Computed values

(112̄0) FeRh₂Ni surface (space group P6̄m2, hexagonal), 7.8-Å-thick slab / PBEsol (remark: doubtful) / ⟨dNN⟩: 2.403 Å / film thickness (nucleus to nucleus): 6.504 Å / minimum nearest-neighbour distance: 2.278 Å
(112̄0) Cs₂O surface (space group R3̄m, rhombohedral), 4.3-Å-thick slab / PBE / ⟨dNN⟩: 2.668 Å / film thickness (nucleus to nucleus): 2.725 Å / minimum nearest-neighbour distance: 2.668 Å
InScO3 (space group C2/m), (100) surface, 5.8 Å film / PBE / ⟨dNN⟩: 2.069 Å / film thickness (nucleus to nucleus): 4.218 Å / minimum nearest-neighbour distance: 1.992 Å
(010) IrPtSi₂ surface (space group P2₁/m, monoclinic), 3.5-Å-thick slab / PBEsol / ⟨dNN⟩: 2.346 Å / film thickness (nucleus to nucleus): 2.422 Å / minimum nearest-neighbour distance: 2.335 Å
MgZn4SSe4 (space group R3m), (11-20) surface, 6.1 Å film / PBE / ⟨dNN⟩: 2.405 Å / film thickness (nucleus to nucleus): 4.581 Å / minimum nearest-neighbour distance: 2.278 Å
(100) LiMnPO₄ surface (space group I4̄, tetragonal), 12.1-Å-thick slab / PBEsol / ⟨dNN⟩: 1.664 Å / film thickness (nucleus to nucleus): 11.46 Å / minimum nearest-neighbour distance: 1.518 Å
ilmenite-type MgSnO3 (space group R-3), (0001) surface, 18.8 Å film / PBEsol / ⟨dNN⟩: 2.019 Å / film thickness (nucleus to nucleus): 16.98 Å / minimum nearest-neighbour distance: 1.900 Å
(100) TiVGeSi₃ surface (space group C2, monoclinic), 6.2-Å-thick slab / PBEsol / ⟨dNN⟩: 2.488 Å / film thickness (nucleus to nucleus): 4.470 Å / minimum nearest-neighbour distance: 2.386 Å
(010) M'-type YTaO₄ surface, 10.8-Å-thick slab / PBEsol / ⟨dNN⟩: 1.958 Å / film thickness (nucleus to nucleus): 9.990 Å / minimum nearest-neighbour distance: 1.845 Å
Al2SeS (space group R3m), sheet, 1 layer / PBE+D3(BJ) / ⟨dNN⟩: 2.386 Å / thickness between the outermost atoms: 4.826 Å / a-axis length: 3.640 Å
AlSb (space group F-43m), (110) surface, 19.5 Å film / LDA / ⟨dNN⟩: 2.635 Å / film thickness (nucleus to nucleus): 17.79 Å / minimum nearest-neighbour distance: 2.615 Å
(001) rock-salt VC surface (space group Fm3̄m, cubic), 18.8-Å-thick slab / PBE / ⟨dNN⟩: 2.037 Å / film thickness (nucleus to nucleus): 16.75 Å / minimum nearest-neighbour distance: 1.934 Å
(010) ordered Hf₀.₅Zr₀.₅O₂ surface (space group Pmmn, orthorhombic), 3.6-Å-thick slab / PBE / ⟨dNN⟩: 1.989 Å / film thickness (nucleus to nucleus): 1.907 Å / minimum nearest-neighbour distance: 1.981 Å
TiPBr (space group P3m1, trigonal), free-standing 2D crystal, number of layers: 1 / r2SCAN+D3(BJ) / ⟨dNN⟩: 2.495 Å / thickness between the outermost atoms: 3.007 Å / a-axis length: 3.546 Å
α-GeSe (space group Pnma, orthorhombic), free-standing 2D crystal, 4-layer-thick film / rev-vdW-DF2 / ⟨dNN⟩: 2.570 Å / thickness between the outermost atoms: 19.16 Å / mean layer spacing: 5.518 Å
CoNi2Si6 (space group P-3m1), (11-20) surface, 5.7 Å film / PBE / ⟨dNN⟩: 2.319 Å / film thickness (nucleus to nucleus): 4.008 Å / minimum nearest-neighbour distance: 2.297 Å